{"compound": "Ru monomer at a triangular-microfacet B step of Ru(0001) with every third edge atom replaced by Bi", "method": "PBEsol", "remark": "the adatom is metastable, as it's lower once it enters or rearranges the surface; functionals disagree on its spin; the added element's arrangement is assumed", "distance to the nearest Ru atom (at the step's foot) [Å]": 2.45, "Bader charge (at the step's foot) [e]": -0.06, "magnitude of its Hirshfeld spin moment (at the step's foot) [μB]": 0.00}
{"compound": "isolated Rh adatom on Rh(111) with 0.25 ML of Ru substituted into the surface layer", "method": "PBEsol", "remark": "the added element's arrangement is assumed", "distance to the nearest Ru atom (at its lowest site) [Å]": 2.33, "height above the clean surface's outermost atom (at its lowest site) [Å]": 1.79, "Bader charge (at its lowest site) [e]": -0.03, "magnitude of its Hirshfeld spin moment (at its lowest site) [μB]": 0.00}